DFT results

Crystal	Space group	Case	Functional	Remark	Result
Al<sub>8</sub>La<sub>3</sub>Sr	Cm	La<sub>i</sub><sup>×</sup>, 36-atom cell, from the pure elements	MS0	doubtful: it includes the strain energy of another functional's geometry	energy of formation 4.9 eV
Ba5Ga	P4/mmm	(110) surface, 5.8 Å film	rVV10	-	work function 2.6 eV
CoFe<sub>2</sub>	Fmmm	(001)-oriented surface, 17.8 Å film	DFT (PBEsol)	-	average nearest-neighbor distance 2.402 Å; slab thickness d between the centres of the outermost atoms 15.76 Å; minimum interatomic distance 2.382 Å
In<sub>6</sub>NPAs<sub>4</sub>	Pm	Se<sub>As</sub> (site 2 of 4), 1 in 8	DFT (r2SCAN)	-	theoretical highest occupied to lowest unoccupied eigenvalue gap 0.000 eV
Ni<sub>2</sub>PdCo	R3m	(11-20)-oriented surface, 3.8 Å film	DFT (r2SCAN)	-	DOS near E<sub>F</sub> (about ±0.2 eV) 0.892 states/eV per atom; electron spin polarization in an energy window around E<sub>F</sub> -60.74 %; largest atomic spin magnetic moment 2.206 μ_B
TiGeO<sub>4</sub>	P2<sub>1</sub>/c	(001)-oriented surface, 9.8 Å film	PBEsol+U	-	electron affinity (EA) 4.3 eV
La2Pd3TiSn4	C222	Pb substituting for Sn (site 2 of 3), 1 in 12	r²SCAN+SOC	doubtful: it includes the strain energy of another functional's geometry	ΔE<sub>sub</sub> 0.6 eV
Ca<sub>3</sub>SeC<sub>3</sub>	P-6m2	(11-20)-oriented surface, 4.0 Å film	DFT (r2SCAN)	-	E<sub>vac</sub> − E<sub>VBM</sub> 3.1 eV
RhNi3Al4	P4/mmm	(110) surface, 8.2 Å film	HSEsol	-	DOS near E<sub>F</sub> (about ±0.2 eV) 0.339 states/eV per atom
scheelite-type WBaO<sub>4</sub>	I4<sub>1</sub>/a	Hf<sub>W</sub>, 1 in 8	OFR2	-	cell spin magnetic moment 2.002 μ_B; largest atomic spin magnetic moment 0.362 μ_B
ZnNiHf<sub>2</sub>N	P4/nmm	(100)-oriented surface, 6.8 Å film	HSE12	-	work function 3.7 eV
AlCu<sub>5</sub>AgPt	R3m	-	EAM (force field)	without LO-TO splitting	highest-frequency Γ mode without LO–TO splitting 273 cm^-1
C	R-3m	P<sub>C</sub> (site 1 of 2), 1 in 64	r²SCAN+rVV10	-	a-axis length 2.465 Å; c-axis lattice parameter 21.20 Å; ⟨d⟩ from the doped site to its 3 NNs 1.714 Å; relative change in volume per atom 4.253 %
Au<sub>2</sub>MgBa	R-3m	(10-10)-oriented surface, 8.1 Å film	MACE-MPA-0 (machine-learned potential)	-	γ<sub>surf</sub> 0.6 J/m²
Ba2AuO2I	R-3m	neutral I-on-Au antisite, 24-atom cell, from the pure elements	r²SCAN+rVV10	doubtful: it includes the strain energy of another functional's geometry	energy of formation -0.8 eV
Sn<sub>2</sub>Zr<sub>2</sub>S<sub>3</sub>Se<sub>5</sub>	P3m1	-	BEEF-vdW	-	theoretical widest band gap in the vicinity of the Fermi level 0.455 eV; theoretical highest occupied to lowest unoccupied eigenvalue gap 0.455 eV
Ni<sub>4</sub>PtCo<sub>2</sub>	Imm2	(100)-oriented surface, 3.8 Å film	BEEF-vdW	-	DOS near E<sub>F</sub> (about ±0.2 eV) 1.375 states/eV per atom; electron spin polarization in an energy window around E<sub>F</sub> -74.82 %; largest atomic spin magnetic moment 1.944 μ_B
Ag<sub>2</sub>Pt<sub>5</sub>Mg	C2/m	V<sub>Mg</sub><sup>×</sup>, 32-atom cell	hybrid DFT (HSE06)	-	DOS near E<sub>F</sub> (about ±0.4 eV) 0.471 states/eV per atom
Ni<sub>4</sub>TiHf<sub>2</sub>Si<sub>4</sub>	Immm	Si<sub>Ni</sub><sup>×</sup>, 33-atom cell, from the pure elements	DFT (r2SCAN)	-	energy of formation 1.8 eV
PbCd2Hg2Se5	P1	neutral Hg-on-Se antisite (next to 3 Cd and 1 Hg), 30-atom cell, from the pure elements	hybrid DFT (HSE06)	doubtful: it includes the strain energy of another functional's geometry	energy of formation 2.4 eV
MnTlLi<sub>2</sub>Br<sub>6</sub>	P-1	-	DFT (PBEsol)	-	bulk modulus 15 GPa
BaTeS<sub>2</sub>	P4mm	-	DFT (PBEsol)	-	DOS near E<sub>F</sub> (about ±0.4 eV) 0.190 states/eV per atom
SnTa<sub>8</sub>	I4/mmm	(110)-oriented surface, 13.9 Å film	r²SCAN+SOC	-	work function 4.9 eV
IrKS<sub>2</sub>	R-3m	(11-20)-oriented surface, 7.4 Å film	DFT (PBEsol)	-	electron affinity (EA) 3.2 eV